Calculated properties

When thermal ALD of W on W(110) from W(CH3)6, then CH3OH (doses: 10 Pa for 2 s then 100 Pa for 10 s, with 5 s purges) is calculated with a mean-field microkinetic model on r²SCAN+rVV10//rev-vdW-DF2 (worse than guessing on published processes) (remark: this model missed its lab check; the model has no sink for the precursor's carbon, so any that stays limits growth; saturation is unsure, as dense layers rebuild the surface; no growth of W, with solid C favoured; that may be false, as this functional puts deposition too far uphill), the net growth per cycle (GPC) of W at 100 °C is 0.00 atoms/nm², the net growth per cycle (GPC) of W at 200 °C is 0.00 atoms/nm², the net growth per cycle (GPC) of W at 300 °C is 0.00 atoms/nm² and the net growth per cycle (GPC) of W at 400 °C is 0.00 atoms/nm².